| crystal | space group | case | method | remark | net p-electron spin within the atom's projector augmented-wave sphere [electrons] |
|---|---|---|---|---|---|
| alpha-quartz silicon(IV) oxide | P3221 | substitutional phosphorus on the oxygen site, charge 0, spin 1/2, about C1 symmetry, nucleus: O with 2 Si at 1.61 to 1.62 Å, 3.01 Å from the atom with the most spin | HSE06 | - | 0.013 |
| beta-Si3N4 | P63/m | Al on Si's site next to a vacancy of N, charge -1, spin 1/2, on the N site with 3 Si at a mean 1.73 Å, about Cs symmetry, nucleus: N with 3 Si at 1.73 to 1.76 Å, 3.6 Å from the atom with the most spin, mean of 2 alike | HSE06 | - | 0.008 |
| hafnium zirconate (HfZrO4) | Pc | vacancy on the hafnium sublattice, polar orthorhombic phase, Hf and Zr in alternate (001) planes, charge -3, spin 1/2, about C1 symmetry, nucleus: O with 2 Zr at 2.15 to 2.31 Å, 2 Hf at 2.16 to 2.26 Å and 1 O at 2.20 Å, 2.2 Å from the atom with the most spin | HSE06 | this charge is never the stable one | 0.150 |
| indium gallium zinc oxide (InGaZnO4) | P2/m | zinc antisite on the indium site, Ga and Zn ordered in rows, charge +1, spin 1, on the In site with 6 O at a mean 2.19 Å, about Cs symmetry, nucleus: O with 2 Zn at 2.04 to 2.05 Å and 2 In at 2.16 to 2.22 Å, 2.61 Å from the atom with the most spin, mean of 2 alike | HSE06 | - | 0.275 |
| magnesium monoxide (MgO) | - | substitutional phosphorus on the oxygen site, charge +2, spin 1/2, about C2 symmetry, nucleus: O with 6 Mg at 2.08 to 2.14 Å, 3.22 Å from the atom with the most spin, mean of 2 alike | HSE06 | this charge is never the stable one | 0.015 |
| hafnium(IV) silicate (HfSiO4) | I41/amd | oxygen divacancy, charge +1, spin 1/2, about C2v symmetry, nucleus: O with 1 Si at 1.63 Å and 2 Hf at 2.03 to 2.28 Å, 5.48 Å from the atom with the most spin, mean of 2 alike | HSE06 | - | 0.002 |
| alpha-aluminium oxide | R-3c | substitutional indium on the aluminum site, charge +1, spin 1/2, about C1 symmetry, nucleus: O with 4 Al at 1.89 to 2.10 Å, 2.39 Å from the atom with the most spin | HSE06 | - | 0.302 |
| monoclinic zirconium oxide | - | substitutional iron on the zirconium site, charge -1, spin 5/2, about C1 symmetry, nucleus: O with 2 Zr at 2.03 to 2.04 Å and 1 Fe at 2.05 Å, 2.05 Å from the atom with the most spin | HSE06 | - | 0.100 |
| baddeleyite-type hafnium dioxide | - | substitutional tin on the hafnium site, charge -1, spin 1/2, about C1 symmetry, nucleus: O with 3 Hf at 2.11 to 2.18 Å, 2.51 Å from the atom with the most spin | HSE06 | this charge is never the stable one | 0.029 |
| h-boron nitride | P63/mmc | hydrogen interstitial, at the measured lattice, charge 0, spin 1/2, about C3v symmetry, nucleus: N with 3 B at 1.44 to 1.48 Å, 2.13 Å from the atom with the most spin, mean of 3 alike | HSE06 | this charge is never the stable one | 0.080 |
| sinoite (disilicon dinitride oxide) | - | nitrogen antisite on the oxygen site adjacent to a hydrogen interstitial, charge -1, spin 1/2, about Cs symmetry, nucleus: O with 2 Si at 1.62 to 1.63 Å, 3.81 Å from the atom with the most spin, mean of 2 alike | HSE06 | this charge is never the stable one | 0.001 |
| tetragonal strontium titanium oxide | I4/mcm | substitutional copper on the titanium site, charge -1, spin 1, about C1 symmetry, nucleus: O with 2 Ti at 1.95 to 2.00 Å and 2 Sr at 2.68 to 2.69 Å, 5.84 Å from the atom with the most spin, mean of 2 alike | HSE06 | some of the distortion may be the host's own | 0.009 |
| monoclinic gallia | - | vacancy on the gallium sublattice, charge +1, spin 1, on the Ga site with 4 O at a mean 1.84 Å, about C1 symmetry, nucleus: O with 2 Ga at 1.97 to 1.99 Å, with the most spin | HSE06 | a lower, rearranged state exists; the state is in doubt | 0.737 |
| α-quartz germanium oxide | P3121 | oxygen divacancy, charge +1, spin 1/2, about C1 symmetry, nucleus: O with 2 Ge at 1.73 to 1.76 Å, 3.88 Å from the atom with the most spin | HSE06 | this charge is never the stable one | 0.035 |
| wurtzite GaN | P63mc | Ge on Ga's site next to a vacancy of Ga, charge -1, spin 1/2, about Cs symmetry, nucleus: N with 3 Ga at 1.92 Å, with the most spin | HSE06 | - | 0.542 |
| zinc monoxide (ZnO) | - | substitutional silicon on the zinc site adjacent to a vacancy on the zinc sublattice, charge +2, spin 1, about Cs symmetry, nucleus: O with 4 Zn at 1.95 to 1.99 Å, 3.02 Å from the atom with the most spin, mean of 2 alike | HSE06 | - | 0.032 |